r2SCAN+rVV10 predicts that HfTiSe4 (space group #12) (remark: doubtful: the gap is so narrow that the bands may be crossed or inverted) has a computed lowest direct bandgap of 0.059 eV.
HSE06+D3 gives a sheet of TiSn2S6 (space group R-3) (2 layers) (remark: doubtful: the cells may differ in a second way, such as a distortion that only some of them made, so their differences needn't come from the stated change) a computed lowest direct bandgap of 1.554 eV.
LDA (VWN) gives PbAt2 (space group #166) a computed lowest direct bandgap of 1.390 eV.
PBEsol predicts that the (110) surface plane of NaPbIrH6 (space group #216) (t_film = 5.2 Å) has a computed lowest direct bandgap of 2.135 eV.